Simulation summary

1. amorphous InGaZnO4 (cooled at 270 K/ps), Ga atom (bonded to 5 O at 1.85 to 2.03 Å) (the higher in coupling of 2 such), defect-free, quenched sample 3: DFT (r2SCAN) (remark: such values missed their lab check; a learned potential made the glass; the sign means little, as η is near 1) ⁷¹Ga quadrupole coupling constant (C_Q) 11.6 MHz, asymmetry parameter η of the electric field gradient tensor 1
2. Ga2O3 (amorphous), Ga atom (neighbours O at 1.84, 1.98, 1.98 and 2.01 Å; H at 1.60 Å; nearest metal Ga at 2.92 Å; 1.6 Å from the defect) at an O vacancy holding two H (charge 0; as two H on metals; the missing O was bonded to 3 Ga; nearest metals Ga at 1.6 Å, Ga at 1.8 Å, Ga at 2.7 Å, Ga at 2.8 Å and Ga at 3.4 Å): DFT (r2SCAN) (remark: such values missed their lab check; a learned potential made the glass) ⁷¹Ga quadrupole coupling constant (C_Q) 4.6 MHz, asymmetry parameter η of the electric field gradient tensor 0.71
3. a-In–Ga–Zn–O with cation ratio In:Ga:Zn = 4:2:3, Ga atom (bonded to 4 O; 3.69 Å from the defect) at an O vacancy holding one H (charge -1; as H on metal; the missing O was bonded to 2 In and 2 Ga; nearest metals In at 1.5 Å, Zn at 1.7 Å, In at 2.3 Å, Ga at 2.8 Å and Ga at 3.7 Å): HSE06 on r2SCAN geometries (remark: such values missed their lab check; a learned potential made the glass; metals trap two of the electrons, and in HSE06 such forms are almost never as stable as charge +1; the sign means little, as η is near 1) ⁷¹Ga quadrupole coupling constant (C_Q) -18.6 MHz
4. amorphous In-Ga oxide (In:Ga = 1:5), Ga atom (bonded to 5 O; 3.67 Å from the defect) at an O vacancy (charge 0; the missing O was bonded to 1 In and 3 Ga; nearest metals Ga at 1.3 Å, In at 2.2 Å, Ga at 2.4 Å, Ga at 3.0 Å and In at 3.5 Å): LAK on r2SCAN geometries (remark: such values missed their lab check; a learned potential made the glass) ⁷¹Ga quadrupole coupling constant (C_Q) -20.0 MHz
5. amorphous indium-gallium oxide (1:1 In:Ga), Ga atom (bonded to 5 O at 1.88 to 2.04 Å) (the higher in coupling of 2 such), quenched structure 3, no defects: DFT (r2SCAN) (remark: such values missed their lab check; a learned potential made the glass) ⁷¹Ga quadrupole coupling constant (C_Q) 14.4 MHz, asymmetry parameter η of the electric field gradient tensor 0.57
6. a-In–Ga–Zn–O with cation ratio In:Ga:Zn = 2:1:1, Ga atom (bonded to 5 O at 1.90 to 2.00 Å), quenched structure 6, no defects: DFT (r2SCAN) (remark: such values missed their lab check; a learned potential made the glass) ⁷¹Ga quadrupole coupling constant (C_Q) 17.0 MHz, asymmetry parameter η of the electric field gradient tensor 0.32